monoclinic PtS₂Se₂Sn (Pm), +4.5% biaxial strain in the (001) plane | PBE+D3(BJ) | maximum first-shell Pt–neighbour separation r_max 2.541 Å | strain along the (001) plane normal -7.931 %
PtNiSi2 (Pmc21), -2% uniaxial strain along [010] | DFT (PBE) | maximum first-shell Pt–neighbour separation r_max 2.828 Å | mean ε_trans 0.670 %
orthorhombic FeMnNiPt (Pmmm) | DFT (PBE) | maximum first-shell Pt–neighbour separation r_max 2.677 Å
monoclinic GeNiPtSi (Pm), +1.5% uniaxial strain along [010] | DFT (PBE) | maximum first-shell Pt–neighbour separation r_max 3.051 Å | mean ε_trans -0.547 %
PtCu3Al6 (Pm), -1% uniaxial strain along [001] | DFT (PBEsol) | maximum first-shell Pt–neighbour separation r_max 2.888 Å | mean ε_trans 0.292 %
monoclinic Co₃Ge₂PtSi₂ (Pm), at 6 GPa | r2SCAN meta-GGA | maximum first-shell Pt–neighbour separation r_max 2.875 Å | relative change in volume ΔV/V0 -2.975 %
orthorhombic Ni₂Pt (Immm), -1% uniaxial strain along [100] | DFT (PBEsol) | maximum first-shell Pt–neighbour separation r_max 2.605 Å | mean ε_trans 0.321 %
orthorhombic PtSiZr (Pnma), +1.5% biaxial strain in the (001) plane | DFT (PBEsol) | maximum first-shell Pt–neighbour separation r_max 2.585 Å | strain along the (001) plane normal -1.005 %